First-principles data

MS0 predicts that Nb5Sn3C (space group No. 193) has a density of states N(E) averaged over approximately E_F ± 0.4 eV of 0.565 states/eV per atom. SCAN+rVV10 gives TeAsBr (space group C2/m) a volume of 28 Å³/atom. GGA-PBEsol predicts that CaLaCo4Ge4 (space group No. 123) (remark: without LO-TO splitting) has an ω_max(Γ) of 299 cm⁻¹. LAK predicts that Ti2VSi3 (space group No. 38) ((010)-plane biaxial strain: +1%, cell clamped out of plane) has a density of states N(E) averaged over approximately E_F ± 0.2 eV of 0.511 states/eV per atom. PET-OMat-S (machine-learned potential) gives Ru7Al2 (space group No. 164) (remark: without LO-TO splitting) an ω_max(Γ) of 365 cm⁻¹. HSE gives L21 Ni2CuSn ((111) in-plane biaxial strain of -1%) a calculated E_gap of 0.0 eV. r2SCAN0 gives TaNb2AsO10 (space group No. 8) (P = 8 GPa) a calculated E_gap of 5.0 eV. GGA-PBEsol predicts that MnFeRhGe (space group No. 216) has a volume of 12 Å³/atom.